Calculated properties

Compound	Space group	System	Functional	Remark	Result
trigonal YNiIn	P31m	Hf incorporated on the Y sublattice (Hf(Y)), site fraction 1/9	DFT-LDA	-	density of states within about 0.4 eV of the Fermi energy 0.695 states/eV per atom
monoclinic Hf3Zr2S8Te2	Cm	two-dimensional crystal, 2-layer	vdW-DF-C09	-	E_vac − EF 5.23 eV
La6In2N	Fm-3m	-	PET-OMat-S (machine-learned potential)	without LO-TO splitting	maximum zone-center phonon frequency (no LO-TO splitting) 275 cm-1
hexagonal Ti4N2AsSb	P-6m2	O incorporated on the N sublattice (O(N)), site fraction 1/8	r2SCAN meta-GGA	-	a 3.238 angstrom; c 12.10 angstrom; mean distance between the dopant and its 6 nearest neighbours 2.178 angstrom; ΔV_atom/V_atom 0.186 %
orthorhombic Cu2SiO3	Cmc21	Al incorporated on the Si sublattice (Al(Si)), site fraction 1/6	r2SCAN meta-GGA	-	total spin moment per cell 1 μ_B; largest single-site spin moment (m_max) 0.107 μ_B
rhombohedral Hf4MoC5	R-3m	Ti incorporated on the Hf sublattice (Ti(Hf)) (site 1 of 2), site fraction 1/16	r2SCAN meta-GGA	doubtful: the cells may differ in a second way, such as a distortion that only some of them made, so their differences needn't come from the stated change	density of states within about 0.4 eV of the Fermi energy 0.202 states/eV per atom
orthorhombic La2Pt2SiGe3	Amm2	-	r2SCAN meta-GGA	-	mean atomic volume 20.8 Å³/atom
hexagonal BaGaBO3F2	P63/m	Cd incorporated on the Ga sublattice (Cd(Ga)), site fraction 1/6	r2SCAN meta-GGA	-	calculated widest DOS gap near the Fermi level EF 5.161 eV; calculated gap between the highest occupied and lowest unoccupied levels 0.000 eV
triclinic Hf11WO3	P-1	middle dopant pair	DFT (PBEsol)	doubtful: the cells may differ in a second way, such as a distortion that only some of them made, so their differences needn't come from the stated change	energy change ΔE on forming the pair from isolated defects -0.180 eV
W	-	substitutional Cd impurity (Cd(W)), site fraction 1/32	DFT (PBEsol)	-	density of states within about 0.4 eV of the Fermi energy 0.470 states/eV per atom
tetragonal La12In3Ga	P4/mmm	Hf incorporated on the La sublattice (Hf(La)) (site 3 of 5), site fraction 1/24	SG4	doubtful: it includes the strain energy of another functional's geometry	substitution energy E_sub 0.85 eV
trigonal Mg3RhPt2	P-3m1	-	r2SCAN meta-GGA	-	formation energy from the elements -0.80 eV per atom